DFT results

[r2SCAN+rVV10] non-crystalline SiBCN with 8 atom % H (represented by Si₂₈B₂₄N₅₄C₈H₁₀), reaction B-N + H2O → B-OH + H-N of one molecule with one B-N bond, at one 1.49 Å bond picked as typical, with the attacked B bonded to 2 N and 1 C, and the leaving N to 1 B and 2 Si at angles of 104° and 129° to the bond, before the molecule comes (remark: the glass is a bond-switching model): net Bader charge of the boron atom under attack = 2.17 e, Bader charge on the leaving N atom = -2.29 e